Calculations on palmierite-type strontium orthovanadate ((10-10) biaxial strain, ε = +3%) with PBEsol yield a strain energy of 11.91 meV/atom and a mean biaxial stress (tension positive) of 4.225 GPa.
With Stillinger-Weber (force field), we obtain for Cd6Te4SSe (Cm) a bulk modulus B of 47 GPa.
With r2SCAN+rVV10, we obtain for Ta2RuNi (P4/mmm) a cell volume per atom of 15 Å^3/atom.
With PET-MAD-S 1.6 (machine-learned potential), we obtain for Au2In2S3Se (C2, No. 5) a bulk modulus B of 24 GPa.
With r2SCAN, we obtain for BePb4SSe4 (R3m, No. 160) an effective mass of electrons of 0.71 mₑ.
With PBEsol, we obtain for K2AgSb (Cmcm, No. 63) (-0.75% axial strain in the [100] direction) (remark: without LO-TO splitting) a highest optical phonon frequency at Γ of 197 1/cm.
With mBEEF, we obtain for Ag2AuCoO4 (Pm, No. 6) a magnetization M of 0.0 Bohr magnetons per atom.
With HSE06, we obtain for Cd2HgZnS4 (R3m, No. 160) (+1% axial strain in the [1-100] direction) a cell length a of 4.108 Å, a cell length c of 40.13 Å, a calculated density of 5.297 g/cc, a mean nearest-neighbour (NN) spacing of 2.474 Å, a shortest Cd–neighbor distance in the first coordination shell of 2.529 Å and a longest Cd–X distance (X = first-shell neighbor) of 2.547 Å.